compound & symmetry & theory & result \\
\hline
IrNi & Pm-3m & PBEsol & E$_{form}$ 0.15 eV per atom \\
CuS$_{2}$O$_{7}$ & P-1 & PBEsol & mass density 2.905 g/cm³; avg. NN distance r$_{NN}$ 1.519 Å; lattice parameter a 5.069 Å; cell length b 6.771 Å; lattice parameter c 8.159 Å; mean distance between the copper site and the 6 closest atoms 2.083 Å \\